formula	system	functional	remark	isotropic ¹⁷O hyperfine constant a_iso [MHz]	smallest-magnitude ¹⁷O A-tensor principal component [MHz]	intermediate-magnitude ¹⁷O A-tensor principal component [MHz]	¹⁷O hyperfine coupling A_zz (largest-magnitude principal value) [MHz]
reduced-density amorphous InGaZnO4 (ρ = 5.24 g cm⁻³)	O atom (neighbours Ga at 1.96 Å (which has 3 O), In at 2.15 Å (5 O), In at 2.29 Å (6 O), In at 2.33 Å (6 O); 3.37 Å from the defect) at an O vacancy holding one H (charge 0; as H on metal; the missing O was bonded to 2 Ga and 1 Zn; nearest metals Ga at 1.8 Å, Ga at 2.0 Å, Zn at 2.3 Å, In at 3.4 Å and In at 3.9 Å)	DFT (r2SCAN)	not checked against measurements; a learned potential made the glass; it may ionize in a larger cell; this form is never the stable one in HSE06	-82.0	-70.0	-71.0	-106